bare Cu(111) surface, ordered monolayer of the thiol C11H22S (R-SH → RS* + ½ H2, R = undec-10-enyl), packing density 3.64 molecules/nm², 1 per supercell; rev-vdW-DF2 (remark: without the metal adatoms that real thiolates bind); number of gauche torsions along the tails, N<sub>g</sub>: 0 per cell; mean number of adsorbate–substrate bonds: 2 per molecule; mean S_ads–Cu_surf bond length: 2.28 angstrom